* orthorhombic ZnAuMg [Pnma]: r2SCAN root-mean-square Fermi velocity 10.34 10⁵ m/s, plasma frequency along a 6.60 eV, plasma frequency along b 7.29 eV, plasma frequency along c 7.27 eV
* cubic GaZnAu [F$\bar{4}$3m]: r2SCAN root-mean-square Fermi velocity 12.90 10⁵ m/s, plasma frequency along a 8.75 eV, plasma frequency along b 8.75 eV, plasma frequency along c 8.75 eV
* B2 AlPt: r2SCAN root-mean-square Fermi velocity 11.08 10⁵ m/s, plasma frequency along a 8.26 eV, plasma frequency along b 8.26 eV, plasma frequency along c 8.26 eV
* orthorhombic Ta$_3$Ti$_2$B$_6$ [Cmmm]: r2SCAN root-mean-square Fermi velocity 5.55 10⁵ m/s, plasma frequency along a 4.56 eV, plasma frequency along b 3.12 eV, plasma frequency along c 3.39 eV
* orthorhombic Ni$_2$Re [Immm]: r2SCAN root-mean-square Fermi velocity 4.92 10⁵ m/s, plasma frequency along a 6.56 eV, plasma frequency along b 3.16 eV, plasma frequency along c 2.69 eV
* orthorhombic molybdenum nickel boride: r2SCAN root-mean-square Fermi velocity 3.57 10⁵ m/s, plasma frequency along a 3.23 eV, plasma frequency along b 3.49 eV, plasma frequency along c 3.27 eV
* Zr2B3 [Cmcm]: r2SCAN root-mean-square Fermi velocity 4.63 10⁵ m/s, plasma frequency along a 3.61 eV, plasma frequency along b 3.41 eV, plasma frequency along c 5.00 eV
* monoclinic Nb$_5$SrSe$_8$ [C2/m]: r2SCAN root-mean-square Fermi velocity 3.30 10⁵ m/s, plasma frequency along a 0.56 eV, plasma frequency along b 2.97 eV, plasma frequency along c 0.58 eV
* orthorhombic CuNiMg [Cmcm]: r2SCAN root-mean-square Fermi velocity 6.32 10⁵ m/s, plasma frequency along a 5.47 eV, plasma frequency along b 4.97 eV, plasma frequency along c 5.98 eV
* tetragonal Ta$_2$ZrN [P4/nmm]: r2SCAN root-mean-square Fermi velocity 4.39 10⁵ m/s, plasma frequency along a 4.84 eV, plasma frequency along b 4.84 eV, plasma frequency along c 3.84 eV
* orthorhombic Ga$_3$CoSc [Pnma]: r2SCAN root-mean-square Fermi velocity 3.90 10⁵ m/s, plasma frequency along a 2.17 eV, plasma frequency along b 4.18 eV, plasma frequency along c 2.65 eV
* orthorhombic AlAu [Pnma]: r2SCAN root-mean-square Fermi velocity 11.40 10⁵ m/s, plasma frequency along a 7.98 eV, plasma frequency along b 6.25 eV, plasma frequency along c 5.36 eV
* orthorhombic Be$_2$NbZr [Amm2]: r2SCAN root-mean-square Fermi velocity 2.94 10⁵ m/s, plasma frequency along a 3.66 eV, plasma frequency along b 3.46 eV, plasma frequency along c 3.31 eV
* tetragonal BaCs$_4$I$_5$ [I4/m]: r2SCAN root-mean-square Fermi velocity 3.43 10⁵ m/s, plasma frequency along a 1.54 eV, plasma frequency along b 1.54 eV, plasma frequency along c 2.04 eV
* Sc6Mg2N [Fm-3m]: r2SCAN root-mean-square Fermi velocity 2.00 10⁵ m/s, plasma frequency along a 1.81 eV, plasma frequency along b 1.81 eV, plasma frequency along c 1.81 eV
* orthorhombic Ga$_2$Co$_3$Ge [Cmmm]: r2SCAN root-mean-square Fermi velocity 6.30 10⁵ m/s, plasma frequency along a 5.73 eV, plasma frequency along b 5.17 eV, plasma frequency along c 5.62 eV
* Ti2CN [R-3m]: r2SCAN root-mean-square Fermi velocity 6.57 10⁵ m/s, plasma frequency along a 6.25 eV, plasma frequency along b 6.25 eV, plasma frequency along c 6.10 eV
* tetragonal Nb$_3$Ti$_5$ [P4/mmm]: r2SCAN root-mean-square Fermi velocity 2.40 10⁵ m/s, plasma frequency along a 3.42 eV, plasma frequency along b 3.42 eV, plasma frequency along c 2.70 eV
* trigonal Ti$_6$N [P$\bar{3}$1m]: r2SCAN root-mean-square Fermi velocity 1.97 10⁵ m/s, plasma frequency along a 2.06 eV, plasma frequency along b 2.06 eV, plasma frequency along c 2.58 eV
* Cu4Au3Al [P4/mmm]: r2SCAN root-mean-square Fermi velocity 10.38 10⁵ m/s, plasma frequency along a 8.03 eV, plasma frequency along b 8.03 eV, plasma frequency along c 7.18 eV
* tetragonal NbTi$_4$N$_4$ [I4/m]: r2SCAN root-mean-square Fermi velocity 3.65 10⁵ m/s, plasma frequency along a 4.07 eV, plasma frequency along b 4.07 eV, plasma frequency along c 2.77 eV
* Ta3Nb7 [C2/m]: r2SCAN root-mean-square Fermi velocity 5.12 10⁵ m/s, plasma frequency along a 7.20 eV, plasma frequency along b 7.19 eV, plasma frequency along c 7.10 eV
* Zr4InC3 [P63/mmc]: r2SCAN root-mean-square Fermi velocity 5.18 10⁵ m/s, plasma frequency along a 3.59 eV, plasma frequency along b 3.59 eV, plasma frequency along c 1.51 eV
* cubic AlAg$_2$Li [Fm$\bar{3}$m]: r2SCAN root-mean-square Fermi velocity 12.97 10⁵ m/s, plasma frequency along a 8.57 eV, plasma frequency along b 8.57 eV, plasma frequency along c 8.57 eV
* monoclinic niobium ditelluride [C2/m]: r2SCAN root-mean-square Fermi velocity 3.61 10⁵ m/s, mean plasma frequency within the layers in r2SCAN 2.47 eV
* tetragonal Hf$_3$Ge$_2$ [P4/mbm]: r2SCAN root-mean-square Fermi velocity 3.74 10⁵ m/s, plasma frequency along a 3.30 eV, plasma frequency along b 3.30 eV, plasma frequency along c 3.75 eV
* 3R-tantalum carbosulfide: r2SCAN root-mean-square Fermi velocity 6.21 10⁵ m/s, plasma frequency along a 4.98 eV, plasma frequency along b 4.98 eV, plasma frequency along c 1.64 eV, mean plasma frequency within the layers in r2SCAN 4.98 eV
* tetragonal InBe$_2$Zr$_2$ [P4/mbm]: r2SCAN root-mean-square Fermi velocity 3.79 10⁵ m/s, plasma frequency along a 2.90 eV, plasma frequency along b 2.90 eV, plasma frequency along c 3.65 eV
* VIrBe4 [P63mc]: r2SCAN root-mean-square Fermi velocity 3.04 10⁵ m/s, plasma frequency along a 3.11 eV, plasma frequency along b 3.11 eV, plasma frequency along c 2.30 eV
* trigonal Ga$_2$Co$_2$Ge [P$\bar{3}$m1]: r2SCAN root-mean-square Fermi velocity 4.33 10⁵ m/s, plasma frequency along a 5.12 eV, plasma frequency along b 5.12 eV, plasma frequency along c 3.77 eV
* hexagonal Ru$_3$Ni [P6$_3$/mmc]: r2SCAN root-mean-square Fermi velocity 3.59 10⁵ m/s, plasma frequency along a 5.22 eV, plasma frequency along b 5.22 eV, plasma frequency along c 5.39 eV
* hexagonal aluminum diboride [P6/mmm]: r2SCAN root-mean-square Fermi velocity 15.27 10⁵ m/s, plasma frequency along a 8.41 eV, plasma frequency along b 8.41 eV, plasma frequency along c 10.52 eV